Calculated properties

compound	system	method	remark	result
amorphous InZnO_x (In/Zn = 2/1)	In atom (bonded to 5 O; 3.47 Å from the defect) at two interstitial H from a split H2 (charge 0; as one H on metal and a hydroxyl; the metals nearest to either H are Zn at 1.6 Å, Zn at 1.7 Å, In at 2.6 Å, Zn at 2.6 Å and In at 2.6 Å)	LAK on r2SCAN geometries	such values missed their lab check, which had only other elements; a learned potential made the glass	quadrupole coupling C_Q of ¹¹⁵In -104 MHz
amorphous InGaO_x (In/Ga = 1/1)	In atom (bonded to 5 O; 3.72 Å from the defect) at an O vacancy holding one H (charge -1; as H on metal; the missing O was bonded to 2 In and 1 Ga; nearest metals Ga at 1.9 Å, In at 2.3 Å, In at 2.5 Å, In at 3.6 Å and Ga at 3.7 Å)	DFT (r2SCAN)	such values missed their lab check, which had only other elements; a learned potential made the glass; it may ionize in a larger cell; metals trap two of the electrons, and in HSE06 such forms are almost never as stable as charge +1; the sign means little, as η is near 1	quadrupole coupling C_Q of ¹¹⁵In 147 MHz; field-gradient asymmetry η 0.96
amorphous InZnO_x (In/Zn = 1/1)	In atom (bonded to 6 O; 3.24 Å from the defect) at interstitial H (charge -1; as H on metal; nearest metals Zn at 1.6 Å, In at 1.9 Å, Zn at 2.2 Å, In at 3.2 Å and In at 3.2 Å)	HSE06 on r2SCAN geometries	such values missed their lab check, which had only other elements; a learned potential made the glass; usually not the lowest form at this charge	quadrupole coupling C_Q of ¹¹⁵In 180 MHz
amorphous In-Ga-Zn oxide (In:Ga:Zn = 2:3:1)	In atom (bonded to 6 O; to 5 O without the defect; 2.61 Å from the defect) at interstitial H (charge -1; as a hydroxyl; nearest metals Ga at 2.3 Å, Zn at 2.5 Å, In at 2.6 Å, Ga at 3.1 Å and In at 3.1 Å)	LAK on r2SCAN geometries	such values missed their lab check, which had only other elements; a learned potential made the glass; metals trap two of the electrons, and in HSE06 such forms are almost never as stable as charge +1; includes a lasting rearrangement of the glass	quadrupole coupling C_Q of ¹¹⁵In -313 MHz
amorphous mixed oxide of indium, gallium and zinc in the atomic proportions 2:1:3	In atom (with a share of the trapped electrons; neighbours O at 2.17, 2.25, 2.26 and 2.42 Å; nearest metal Zn at 2.65 Å; 3.68 Å from the defect) at an O vacancy holding one H (charge -1; as H on metal; the missing O was bonded to 3 In and 1 Zn; nearest metals In at 2.0 Å, In at 2.1 Å, Zn at 2.4 Å, Zn at 3.2 Å and Zn at 3.2 Å)	DFT (r2SCAN)	such values missed their lab check, which had only other elements; a learned potential made the glass; it may ionize in a larger cell; metals trap two of the electrons, and in HSE06 such forms are almost never as stable as charge +1; includes a lasting rearrangement of the glass	quadrupole coupling C_Q of ¹¹⁵In -273 MHz; field-gradient asymmetry η 0.67
amorphous InZnO_x (In/Zn = 1/3)	In atom (neighbours O at 2.07, 2.22, 2.27, 2.27 and 2.37 Å; H at 1.73 Å; nearest metal Zn at 2.90 Å; 1.73 Å from the defect) at an O vacancy with one H 3.4 Å away (charge -1; as H on metal; the missing O was bonded to 3 In and 1 Zn; the metals nearest to the vacant site are In at 1.7 Å, Zn at 2.0 Å, Zn at 2.2 Å, Zn at 2.7 Å and Zn at 3.0 Å)	DFT (r2SCAN)	such values missed their lab check, which had only other elements; a learned potential made the glass; it may ionize in a larger cell; metals trap two of the electrons, and in HSE06 such forms are almost never as stable as charge +1	quadrupole coupling C_Q of ¹¹⁵In -421 MHz; field-gradient asymmetry η 0.07
amorphous InZnO_x (In/Zn = 5/1)	In atom (bonded to 6 O; 3.08 Å from the defect) at interstitial H (charge +1; as a hydroxyl; nearest metals In at 2.6 Å, In at 2.8 Å, In at 2.9 Å, In at 2.9 Å and In at 3.1 Å)	DFT (r2SCAN)	such values missed their lab check, which had only other elements; a learned potential made the glass	quadrupole coupling C_Q of ¹¹⁵In 199 MHz; field-gradient asymmetry η 0.81
amorphous InGaO_x (In/Ga = 2/1)	In atom (bonded to 5 O and 1 H; to 5 O without the defect; 1.80 Å from the defect) at interstitial H (charge -1; as H on metal; nearest metals In at 1.8 Å, In at 1.8 Å, Ga at 3.0 Å, Ga at 3.1 Å and In at 3.3 Å)	DFT (r2SCAN)	such values missed their lab check, which had only other elements; a learned potential made the glass; usually not the lowest form at this charge	quadrupole coupling C_Q of ¹¹⁵In 221 MHz; field-gradient asymmetry η 0.87
amorphous mixed oxide of indium, gallium and zinc in the atomic proportions 3:2:1	In atom (bonded to 6 O; 2.56 Å from the defect) at interstitial H (charge +1; as a hydroxyl; nearest metals Ga at 2.5 Å, In at 2.6 Å, Ga at 2.6 Å, In at 2.7 Å and In at 2.8 Å)	DFT (r2SCAN)	such values missed their lab check, which had only other elements; a learned potential made the glass	quadrupole coupling C_Q of ¹¹⁵In -108 MHz; field-gradient asymmetry η 0.78
amorphous In2O3	In atom (bonded to 6 O at 2.10 to 2.33 Å), defect-free quenched configuration #5	LAK on r2SCAN geometries	such values missed their lab check, which had only other elements; a learned potential made the glass	quadrupole coupling C_Q of ¹¹⁵In 194 MHz
amorphous InZnO_x (In/Zn = 1/2)	In atom (bonded to 6 O at 2.12 to 2.37 Å), defect-free quenched configuration #3	r2SCAN with semicore states	such values missed their lab check, which had only other elements; a learned potential made the glass	quadrupole coupling C_Q of ¹¹⁵In 200 MHz
amorphous In-Ga-Zn oxide (In:Ga:Zn = 2:1:2)	In atom (bonded to 5 O at 2.13 to 2.16 Å), defect-free, quenched sample 6	LAK on r2SCAN geometries	such values missed their lab check, which had only other elements; a learned potential made the glass	quadrupole coupling C_Q of ¹¹⁵In -181 MHz